triclinic C<sub>9</sub>H<sub>10</sub>O<sub>4</sub> (space group P1, triclinic) by r²SCAN+rVV10 → hole mass (along a) 1.7 m_e, hole mass (at 14° from [011]) 31 m_e
triclinic N<sub>2</sub>OZr<sub>2</sub> (space group P1, triclinic) by r2SCAN → hole mass (at 8° from [11−1]) 1.7 m_e, hole mass (at 2° from [1−10]) 3.1 m_e, hole mass (at 17° from the normal to the ab plane) 5.1 m_e
monoclinic Dy<sub>2</sub>Rb<sub>3</sub>S<sub>6</sub>Tm (space group C2/m, monoclinic) by r²SCAN+rVV10 → hole mass (along b) 0.63 m_e, hole mass (along a) 0.64 m_e, hole mass (normal to the ab plane) 4.5 m_e
KInI2 (space group P4/mmm) by r²SCAN+rVV10 → hole mass (in the ab plane) 0.27 m_e, hole mass (along c) 0.26 m_e
rhombohedral K<sub>3</sub>S<sub>8</sub>SnY<sub>3</sub> (space group R-3m, rhombohedral) by r²SCAN+rVV10 → hole mass (in the ab plane) 0.71 m_e, hole mass (along c) 6.1 m_e
trigonal CdO<sub>6</sub>PuSc (space group P-31c, trigonal) by r2SCAN → hole mass (in the ab plane) 2.5 m_e, hole mass (along c) 3.1 m_e
hexagonal GeO<sub>2</sub> (space group P6<sub>3</sub>22, hexagonal) by r2SCAN → hole mass (in the ab plane) 6.3 m_e, hole mass (along c) 1.9 m_e
rhombohedral CsGdO<sub>2</sub> (space group R-3m, rhombohedral) by r2SCAN → hole mass (in the ab plane) 5.9 m_e, hole mass (along c) 8.2 m_e
triclinic C<sub>18</sub>H<sub>10</sub>Cl<sub>2</sub>N<sub>2</sub>O<sub>2</sub> (space group P-1, triclinic) by r²SCAN+rVV10 → hole mass (at 20° from the normal to the ac plane) 1.7 m_e, hole mass (at 12° from a) 3.2 m_e, hole mass (at 6° from the normal to the ab plane) 8.1 m_e
tetragonal LaOSe (space group I4/mmm, tetragonal) by r2SCAN → hole mass (in the ab plane) 0.83 m_e, hole mass (along c) 1.1 m_e
monoclinic Ca<sub>4</sub>F<sub>2</sub>O<sub>3</sub> (space group C2/m, monoclinic) by r2SCAN → hole mass (along b) 1.3 m_e, hole mass (along a) 2.8 m_e
monoclinic AtBr<sub>2</sub>Li<sub>3</sub> (space group Cc, monoclinic) by r²SCAN+rVV10 → hole mass (at 4° from c) 1.1 m_e, hole mass (at 4° from the normal to the bc plane) 19 m_e